{"formula": "Rb1 Se2 Ta1", "sg": "#187", "xc": "PBEsol", "calculated smallest direct gap [eV]": 1.017}
{"formula": "Al4 Cd3 Mg4 Zn1", "sg": "#215", "xc": "r2SCAN", "density of states within about 0.4 eV of the Fermi level [states/eV per atom]": 0.345}